First-principles data

A (0001) film of Al (about 14 Å thick) was studied in HSE06, where its work function φ equals 4.08 eV. ScInZnSe3 (010) in P2_1/m, #11 (7.7 Å thick film) was studied in WC (remark: doubtful: it includes the strain energy of another functional's geometry), where its surface energy σ equals 0.49 J/m^2. Within PBEsol, a slab cut parallel to the (001) plane of manganese(IV) oxide (around 10 angstroms thick, outermost oxygen swapped out for selenium) is found to have a magnetic moment of 0.99 Bohr magnetons per atom. Within mTASK, BaAu2P4 (100) in Fddd, #70 (4.9 Å thick film) is found to have an ionization potential (IP) of 3.50 eV. Within PBE0, In8P5Sb3 in Cm, #8 is found to have a computed largest gap near EF of 0.547 eV and a computed ε(lowest unoccupied) − ε(highest occupied) of 0.547 eV. Within SevenNet-l3i5 (machine-learned potential), Ti3TaSn2 in P-3m1 is found to have a lowest ω_opt(Γ) (< 0 if imaginary) of 68.91 cm⁻¹. Within vdW-DF2, InAg in Pmma, #51 is found to have an electronic density of states near the Fermi level (within about 0.4 eV) of 0.305 states/eV per atom. In experiments on MgSiO3 (enstatite, Pbca), the band gap is 8.8 eV (300 K, normal-incidence specular reflectance). Within LDA, MgSiO3 post-perovskite in Cmcm is found to have a computed largest gap near EF of 5.141 eV and a computed ε(lowest unoccupied) − ε(highest occupied) of 5.141 eV. Ti2FeRuAl4 in P-4m2, #115 was studied in r2SCAN, where its atomic volume equals 13.8 Å^3/atom. AuSbTe in C2/c, #15 was studied in r2SCAN (remark: doubtful), where its conduction-band effective mass equals 0.15 m_e. A neutral Ga-site vacancy (V(Ga)) in CrCo2GaC in P4/mmm, #123 (simulation box of 30 atoms) was studied in r2SCAN, where its electronic density of states near the Fermi level (within about 0.4 eV) equals 0.550 states/eV per atom, its spin polarization near EF equals -21.85 %, its total spin magnetic moment of the cell equals 24.02 μB and its maximum spin magnetic moment on a single atom equals 2.097 μB. Within PBEsol, Pd-site Cu (Cu(Pd)) in W2Ir9Pd in P4/mmm, #123 (1 out of 4) is found to have a substitutional energy of 0.01 eV. TaMoS3Se in Cm was studied in HSE06+D3(BJ), where its electronic density of states near the Fermi level (within about 0.2 eV) equals 0.335 states/eV per atom. WCo3 (100) in Pmmn, #59 (6.1 Å thick film) was studied in r2SCAN, where its magnetic moment equals 0.64 Bohr magnetons per atom. Within r2SCAN+rVV10, MnAs2F12 in P-1, #2 is found to have a cell parameter a of 4.876 Å, a b-axis lattice constant of 5.302 Å, a c of 8.354 Å, a calculated density of 3.923 g/cm³, a nearest-neighbor distance averaged over all atoms of 1.764 Å and a mean interlayer distance of 7.964 Å. Within N12, Ti2W in P21/m (remark: doubtful: it includes the strain energy of another functional's geometry) is found to have a formation enthalpy of 0.01 eV atom⁻¹. Sn substituting for P in AgZnPO4 in I-4 (1 in 5) was studied in r2SCAN+rVV10, where its substitutional energy equals 5.94 eV. Sc substituting for Al (site 2 of 2) in D022 NbAl3 in I4/mmm (1 in 27) was studied in GAM (remark: doubtful: it includes the strain energy of another functional's geometry), where its substitutional energy equals 1.39 eV. Cu-site Mn (Mn(Cu)) in CaCuSn in P4/nmm, #129 (1 out of 8) was studied in PBEsol, where its substitutional energy equals 0.65 eV. Within AM05, Ru-site Pt (Pt(Ru)) (next to 5 Ni, 3 Ru and 6 Si) in RuNiSi in P3m1, #156 (x_Pt = 25%) is found to have an electronic density of states near the Fermi level (within about 0.4 eV) of 0.571 states/eV per atom. Within HSE06, Ru-site Mn (Mn(Ru)) in Ta2CrRu in Fm-3m, #225 (1 out of 8) is found to have a substitutional energy of 2.13 eV. Within HSE06, SrFeO2Cl (110) in C2/m, #12 (10.8 Å thick film) (remark: not the ground state) is found to have a surface energy σ of 0.67 J/m^2. Within SevenNet-0 (machine-learned potential), PdAuIn in R-3m, #166 (remark: doubtful: the cell is unstable against strain in DFT) is found to have a bulk modulus B0 of 81 GPa. Within PBEsol, Fe substituting for Sn in SnPtS2Se2 in C2 (1 in 4) (remark: doubtful: the moment doesn't fit the electron count, so bands are partly filled on this k-mesh) is found to have a total spin magnetic moment of the cell of 2.667 μB and a maximum spin magnetic moment on a single atom of 2.392 μB. Zr4V2C3N3 in P3m1, #156 was studied in r2SCAN (remark: doubtful), where its cell parameter a equals 3.218 Å and its c equals 15.34 Å. Within BEEF-vdW, W substituting for Pt in A15 Nb3Pt in Pm-3n (1 in 8) is found to have an electronic density of states near the Fermi level (within about 0.4 eV) of 1.014 states/eV per atom. Within r2SCAN+rVV10, a neutral Rh-on-Ti antisite in MgTi2Rh3 in P4/mmm (24-atom cell) is found to have an electronic density of states near the Fermi level (within about 0.4 eV) of 0.588 states/eV per atom. Within HSE06, a neutral As-on-Ga antisite (site 2 of 3) in In5Ga3As4Sb4 in P1 (32-atom cell, from the pure elements) (remark: doubtful: it includes the strain energy of another functional's geometry) is found to have a defect formation energy of 1.60 eV. Within HSE06, In-site Ge (Ge(In)) (site 1 of 4) in In4Al3P6As in R3m, #160 (1 out of 12) is found to have a computed largest gap near EF of 1.158 eV and a computed ε(lowest unoccupied) − ε(highest occupied) of 0.000 eV. Y3LuSc4In4O2 in Amm2, #38 was studied in PBEsol (remark: doubtful: it relaxed to a cell whose proportions differ from the given one's by over 8%), where its computed energy gap equals 0.00 eV. Within HSE06, Ir4Rh4Ni in I4/mmm, #139 is found to have an electronic density of states near the Fermi level (within about 0.2 eV) of 0.891 states/eV per atom. Within PBEsol, Bi2VSbO8 in I-4, #82 is found to have a total (electronic + ionic) dielectric constant of 41.8.